Ca1 S1 Sr1 Te1 (R3m) by PET-MAD-S 1.6+D3(BJ) (machine-learned potential) (remark: without LO-TO splitting) → highest Γ-point phonon frequency 228 cm⁻¹
Cu2 Ir1 (Cmcm) by MACE-MPA-0 (machine-learned potential) (remark: without LO-TO splitting) → highest Γ-point phonon frequency 213 cm⁻¹
Ni3 Pt2 Y3 (P-62m) by SevenNet-0 (machine-learned potential) (remark: without LO-TO splitting) → highest Γ-point phonon frequency 246 cm⁻¹
Al1 Au6 Zr1 (P4/mmm) by EAM (force field) (remark: doubtful: it relaxed to a cell whose proportions differ from the given one's by over 8%; without LO-TO splitting) → highest Γ-point phonon frequency 198 cm⁻¹
C1 N1 Si2 V4 (P-3m1) by HSE06 hybrid DFT (remark: without LO-TO splitting) → highest Γ-point phonon frequency 707 cm⁻¹
In3 Sc1 Zr2 (Cmmm) by MACE-MPA-0 (machine-learned potential) (remark: without LO-TO splitting) → highest Γ-point phonon frequency 192 cm⁻¹
Mg2HfAl (P4/mmm) by HSEsol (remark: without LO-TO splitting) → highest Γ-point phonon frequency 312 cm⁻¹
Ag3 Ba3 Cd2 Ga1 Ge6 (F222) by PET-OMat-S (machine-learned potential) (remark: without LO-TO splitting) → highest Γ-point phonon frequency 202 cm⁻¹